Simulation summary

Formula & Space group & Case & Functional & Remark & Result \\
\hline
NaPoSeS & P2/c & 2/2 superlattice & r²SCAN & doubtful & density of states within about 0.4 eV of the Fermi level 0.225 states/eV per atom \\
NiSiGe & P4/nmm & 1 + 1 superlattice & rSCAN & - & density of states within about 0.4 eV of the Fermi level 0.301 states/eV per atom \\
VMnCr & Cmmm & 1/1 superlattice & TM & - & density of states within about 0.4 eV of the Fermi level 0.826 states/eV per atom \\
delta-AuSn & P63/mmc & - & r2SCAN+D3(BJ)-ATM & - & density of states within about 0.4 eV of the Fermi level 0.322 states/eV per atom \\
ordered YSi1.5Ge1.5 & C2/m & 2/2 superlattice & HISS & - & density of states within about 0.4 eV of the Fermi level 0.263 states/eV per atom \\
β-CoGa & - & - & PBEsol & - & density of states within about 0.4 eV of the Fermi level 0.623 states/eV per atom \\
TaNbFe2Ni4 & P4/mmm & 1/1 superlattice & OFR2 & - & density of states within about 0.4 eV of the Fermi level 0.632 states/eV per atom; spin polarisation near the Fermi level -61.68 %; largest spin moment on one atom 1.057 μB \\
Hf2Zr2RuRh3 & Amm2 & 1 + 1 superlattice & r²SCAN & - & density of states within about 0.4 eV of the Fermi level 0.430 states/eV per atom \\
V2CSn MAX phase & P63/mmc & - & vdW-DF3-opt1 & - & density of states within about 0.4 eV of the Fermi level 0.778 states/eV per atom \\
Ca2Ga4SnGe & Cmmm & - & PBEsol & - & density of states within about 0.4 eV of the Fermi level 0.425 states/eV per atom \\
NaLiTi2S4 & P21/m & 2/2 superlattice & r²SCAN & - & density of states within about 0.4 eV of the Fermi level 0.491 states/eV per atom \\
Co5Pd & P-6m2 & - & PBEsol & - & density of states within about 0.4 eV of the Fermi level 0.987 states/eV per atom; spin polarisation near the Fermi level -53.85 %; largest spin moment on one atom 1.716 μB \\
SrLaAu4Sn4 & P4mm & 1 + 1 superlattice & PBEsol & - & density of states within about 0.4 eV of the Fermi level 0.388 states/eV per atom \\
dizirconium silicide (Zr2Si) & P4/nmm & - & HSE06 & - & density of states within about 0.4 eV of the Fermi level 0.572 states/eV per atom; shear modulus (Hill average) 64.50 GPa; Young's modulus (Hill average) 165.1 GPa; elastic constant C11 168.7 GPa; elastic constant C12 106.7 GPa; elastic constant C13 73.58 GPa \\
Os4Al & I4/m & - & WC & - & density of states within about 0.4 eV of the Fermi level 0.953 states/eV per atom \\
TaVCo2Ni2Si6 & Pm & 2/2 superlattice & PBEsol & - & density of states within about 0.4 eV of the Fermi level 0.303 states/eV per atom \\
TaMoCr2C2 & Pm & - & r²SCAN & - & density of states within about 0.4 eV of the Fermi level 0.725 states/eV per atom \\
V2B3 & Cmcm & - & r2SCAN+SOC & - & density of states within about 0.4 eV of the Fermi level 0.379 states/eV per atom \\
Hf4In & Immm & - & v2-sregTM & - & density of states within about 0.4 eV of the Fermi level 0.990 states/eV per atom \\
Au2Ga & Pnma & - & PBEsol & - & density of states within about 0.4 eV of the Fermi level 0.254 states/eV per atom \\
Pd3CuAgSb & Pmmm & 1 + 1 superlattice & mBEEF & - & density of states within about 0.4 eV of the Fermi level 0.381 states/eV per atom \\
Hf4V & C2/m & - & BEEF-vdW & - & density of states within about 0.4 eV of the Fermi level 1.117 states/eV per atom; spin polarisation near the Fermi level -13.92 %; largest spin moment on one atom 1.485 μB \\
PtZn3 & I4/mmm & - & PBEsol & - & density of states within about 0.4 eV of the Fermi level 0.234 states/eV per atom \\
SrCaAu2Zn2 & P21/c & 2/2 superlattice & PBEsol & - & density of states within about 0.4 eV of the Fermi level 0.525 states/eV per atom \\
SrPt2SnSi & P4/nmm & - & MN15-L & doubtful: the cells may differ in a second way, such as a distortion that only some of them made, so their differences needn't come from the stated change & density of states within about 0.4 eV of the Fermi level 0.414 states/eV per atom \\
Fe2CoGe & F-43m & - & WC & - & density of states within about 0.4 eV of the Fermi level 0.638 states/eV per atom; spin polarisation near the Fermi level 1.47 %; largest spin moment on one atom 2.609 μB \\
Y2SnGe & C2/m & 2 + 2 superlattice & PBEsol & - & density of states within about 0.4 eV of the Fermi level 0.525 states/eV per atom; shear modulus (Hill average) 47.56 GPa; Young's modulus (Hill average) 118.6 GPa; Poisson's ratio (Hill average) 0.247; longitudinal speed of sound in a polycrystal 4.735 km/s; transverse speed of sound in a polycrystal 2.745 km/s \\
ZrTiTaVN2 & Pma2 & 2/2 superlattice & LDA & - & density of states within about 0.4 eV of the Fermi level 0.501 states/eV per atom \\
InSn & P-3m1 & 4/4 superlattice & HSE06 & - & density of states within about 0.4 eV of the Fermi level 0.464 states/eV per atom \\
Hf2IrPdSi2 & Pmc21 & 1/1 superlattice & HISS & - & density of states within about 0.4 eV of the Fermi level 0.359 states/eV per atom \\
Zr4IrCu & P4/mmm & - & HSE06 & - & density of states within about 0.4 eV of the Fermi level 0.522 states/eV per atom \\
NbWIr6 & P-6m2 & 1/1 superlattice & mTASK & - & density of states within about 0.4 eV of the Fermi level 0.423 states/eV per atom \\